Calculated properties

1. MnAlGe, (001) film, about 12 Å thick, with Ga for the outermost Al: DFT-PBE net magnetization 0.74 μ_B/atom
2. Ru2FeSi (space group Fm-3m), (110) surface, 4.2 Å film: DFT-PBE net magnetization 0.88 μ_B/atom
3. Dy2TaNbO8 (space group No. 3): PBEsol+U net magnetization 0.83 μ_B/atom
4. VO2(R), (100) surface plane, film 9.1 angstroms in thickness: DFT (LDA) net magnetization 0.33 μ_B/atom
5. NaMnFeAs2 (space group No. 67): DFT (LDA) net magnetization 0.53 μ_B/atom
6. GdY2N3 (11-20) surface (space group No. 164), film 5.2 angstroms in thickness: DFT-PBEsol net magnetization 1.17 μ_B/atom
7. FeCo (010) surface (space group No. 65), film 8.1 angstroms in thickness: DFT-PBE net magnetization 2.26 μ_B/atom
8. CsCl-type AlFe (110) surface, film 6.0 angstroms in thickness: DFT-PBE net magnetization 0.79 μ_B/atom
9. CoPtNi (11-20) surface (space group No. 156), film 3.9 angstroms in thickness: DFT-PBEsol net magnetization 1.05 μ_B/atom
10. LaEuV2O8 (space group No. 119): DFT-HSE06 net magnetization 0.50 μ_B/atom
11. MnFePdSi (110) surface (space group No. 216), film 4.1 angstroms in thickness: RPBE net magnetization 1.44 μ_B/atom
12. HfTiV2O8 (space group No. 3): DFT-PBEsol net magnetization 0.17 μ_B/atom
13. Fe2O3 (space group No. 167): r2SCAN+rVV10 net magnetization 1.33 μ_B/atom [observed: Fe2O3 (maghemite): saturation moment per atom 0.472 μB (powder)]
14. LuTiB2O6 (space group No. 148): DFT-PBEsol net magnetization 0.10 μ_B/atom
15. Fe2Mn (001) surface (space group No. 139), film 15.9 angstroms in thickness: DFT-PBEsol (remark: doubtful) net magnetization 0.77 μ_B/atom
16. MgMnS2 (space group Cm): DFT-HSE06 (remark: not the ground state) net magnetization 1.25 μ_B/atom
17. BeFeCo2 (space group No. 225): DFT-PBEsol net magnetization 1.15 μ_B/atom
18. CrMn2O6, 2D sheet: DFT-PBE net magnetization 0.89 μ_B/atom
19. InCrFe2O4Cl4, sheet: DFT-PBE (remark: not the ground state) net magnetization 0.96 μ_B/atom
20. PdCoO2 delafossite (11-20) surface, film 5.6 angstroms in thickness: DFT-PBEsol net magnetization 0.22 μ_B/atom
21. L12 Fe3Ge: DFT (LDA) net magnetization 1.68 μ_B/atom [observed: saturation moment per atom 1.65 μB (cubic L1_2 (ε1), 0 K)]
22. FeCoNi2 (110) surface (space group No. 47), film 4.0 angstroms in thickness: DFT-PBEsol net magnetization 1.45 μ_B/atom
23. NaMnP (100) surface (space group No. 129), film 7.4 angstroms in thickness: DFT-r2SCAN net magnetization 0.91 μ_B/atom
24. VSSe (space group No. 186): DFT (LDA) net magnetization 0.19 μ_B/atom